First-principles data

| Crystal | Symmetry | Case | Functional | Remark | Computed bandgap energy [eV] |
|---|---|---|---|---|---|
| ordered Mg0.25Cd0.75S (010) surface | P21/m, #11 | 3.8 Å thick film | r²SCAN | - | 1.60 |
| Al3 B1 N4 | - | sheet | PBE+D3 | - | 2.95 |
| In4Se3S | R3m | - | PBE+D3(BJ) | - | 0.32 |
| S5 Se2 Sn4 Te1 | Cm, #8 | - | PBE | doubtful: the gap is so narrow that the bands may be crossed or inverted | 0.05 |